Simulation summary

PBEsol predicts that the Ni-decorated Σ9 (221)[11̄0] symmetric tilt grain boundary in fcc Rh (with 1.15 solute atoms per square nanometre) (remark: the same calculation in r2SCAN missed its lab check) has an energy change on moving the solute from its most stable bulk Rh site to the most stable segregation site (negative if bound) of -0.12 eV. PBEsol gives Ca diffusion along the coincidence interface of Rh(111) with Al-terminated α-Al2O3(0001) (matched at 3:1 surface cells, rotated by 30°, Al2O3 strained by -2.2% and -2.2%) (remark: the same calculation in r2SCAN missed its lab check; an idealized interface; the cell's two interfaces act on each other across the thin layer) an energy change on segregation from the lowest-energy site in bulk Rh (negative if energetically favourable) of -2.03 eV. PBEsol gives Si diffusion along the coherent interface of Rh(111) with Ru(0001) (1:1 interface supercell, azimuthal rotation 0°, misfit strain of -0.6% and -0.6% taken up by Ru) (remark: the same calculation in r2SCAN missed its lab check; an idealized interface) an energy change on segregation from the lowest-energy site in bulk Rh (negative if energetically favourable) of 0.03 eV. PBEsol gives C diffusion along the coincidence interface of Rh(111) with Ta-terminated WC-type TaN(0001) (domain-matched at 16:13 surface unit cells, 13.9° twist, TaN carrying strains of 1.5% and 1.5%) (remark: the same calculation in r2SCAN missed its lab check; an idealized interface; metastable, as the host can rebuild around the defect) an energy change on segregation from the lowest-energy site in bulk Rh (negative if energetically favourable) of -0.71 eV. RPBE predicts that Cl diffusion along the coincidence interface of Rh(111) with TiN(001) (domain-matched at 16:11 surface unit cells, 4.3° twist, TiN carrying strains of 2.4% and -0.8%) (remark: the same calculation in r2SCAN missed its lab check; an idealized interface) has an energy change on segregation from the lowest-energy site in bulk Rh (negative if energetically favourable) of -1.63 eV. r²SCAN predicts that F diffusion along the coincidence interface of Rh(111) with bcc Ta(110) (matched at 6:5 surface cells, rotated by 19.5°, Ta strained by -0.4% and -2.4%) (remark: this method missed its lab check; an idealized interface; metastable, as the host can rebuild around the defect; the defect probably lies lower away from the interface) has an energy change on segregation from the lowest-energy site in bulk Rh (negative if energetically favourable) of -1.47 eV.